{"compound": "Ni3 Pd5 Se8", "space_group": "C2/m, No. 12", "method": "r2SCAN", "volume [Å³/atom]": 17.5}
{"compound": "(100)-oriented C1 Sn2 Y4 surface", "space_group": "I4/mmm, No. 139", "system": "11.8-Å-thick slab", "method": "HISS", "remark": "doubtful: it includes the strain energy of another functional's geometry", "surface energy [J/m2]": 1.26}
{"compound": "Ti2W2AlC3", "space_group": "P63mc", "method": "PET-MAD-S 1.6 (machine-learned potential)", "bulk modulus [GPa]": 199}
{"compound": "Ti4Rh5Al", "space_group": "P4/mmm", "method": "PBEsol", "volume [Å³/atom]": 14.2}
{"compound": "Hf1 S2", "space_group": "R-3m, No. 166", "system": "ultrathin sheet, number of layers: 4", "method": "r2SCAN+D3(BJ)", "ionization potential [eV]": 6.68}
{"compound": "BeHfSi", "space_group": "P63/mmc", "system": "(11-20) surface, 3.7 Å film", "method": "r2SCAN", "surface energy [J/m2]": 2.34}
{"compound": "FeAl3", "space_group": "P42/mnm", "system": "(001) surface, 12.6 Å film", "method": "HSEsol", "calculated band gap [eV]": 0.51}
{"compound": "YGaF6", "space_group": "Fm-3m", "method": "PBEsol", "electron effective mass [m_e]": 0.61}